DFT results

## Σ7(321)[-111] symmetric tilt GB of CsCl-type RuAl with Co replacing Ru, solute concentration per unit boundary area: 3.0 nm⁻²
r2SCAN + Landauer transport results
remark: this method missed its lab check on pure metals' clean boundaries; the functionals differ widely on the added resistance; what a magnetic solute adds depends strongly on the functional; the functionals differ on the solute's moment; may not be converged
spin-up RA product: 2.00 fΩ m²
spin-down channel area-specific resistance: 2.10 fΩ m²

## Co solute at the fcc Cu Σ7 (321)[-111] STGB, occupying Cu lattice sites, 1.05 solutes per nm²
r2SCAN + Landauer transport results
remark: this method missed its lab check on pure metals' clean boundaries; the solute hardly binds there; the solute's site lies off the boundary plane; the functionals differ widely on the added resistance; what a magnetic solute adds depends strongly on the functional; may not be converged
spin-up RA product: 0.326 fΩ m²
spin-down channel area-specific resistance: 0.418 fΩ m²

## Ni at the Σ = 9 (221)[1-10] symmetric tilt grain boundary in fcc Rh, occupying Rh lattice sites, 4.62 solutes per nm²
PBEsol + Landauer transport results
remark: the same calculation in r2SCAN missed its lab check on pure metals' clean boundaries; what a magnetic solute adds depends strongly on the functional; the functionals differ on the solute's moment; may not be converged; its magnetic state is unsure
spin-up RA product: 0.928 fΩ m²
spin-down channel area-specific resistance: 0.928 fΩ m²

## cobalt at the (21-31) twin interface in hexagonal close-packed ruthenium, occupying Ru lattice sites, 1.07 solutes per nm²
LDA + Landauer transport results
remark: the same calculation in r2SCAN missed its lab check on pure metals' clean boundaries; what a magnetic solute adds depends strongly on the functional; the functionals differ on the solute's moment; may not be converged; its magnetic state is unsure
spin-up RA product: 1.52 fΩ m²
spin-down channel area-specific resistance: 1.52 fΩ m²

## L10 TiAl(101) / 7.2 O atoms per nm² / L10 TiAl(101) junction, written bottom/top, close-packed rows ∥, the two leads aligned with each other
PBEsol + Landauer transport results
remark: the same calculation in r2SCAN missed its lab check on sharp joins of pure metals; an idealized interface; its magnetic state is unsure
spin-up RA product: 3.92 fΩ m²
spin-down channel area-specific resistance: 3.92 fΩ m²

## boundary in a bicrystal of WC-type TaN twinned on (43-74)
r2SCAN + Landauer transport results
remark: this method missed its lab check on pure metals' clean boundaries; a lower structure may exist; sensitive to the cell, as the crystal has few channels
spin-up RA product: 103 fΩ m²
spin-down channel area-specific resistance: 196 fΩ m²

## manganese incorporated on the aluminum sublattice at the Σ5 (210) symmetric tilt grain boundary about [001] in CsCl-type NiAl, solute concentration per unit boundary area: 2.73 nm⁻²
r2SCAN + Landauer transport results
remark: this method missed its lab check on pure metals' clean boundaries; what a magnetic solute adds depends strongly on the functional; may not be converged
spin-up RA product: 1.80 fΩ m²
spin-down channel area-specific resistance: 1.91 fΩ m²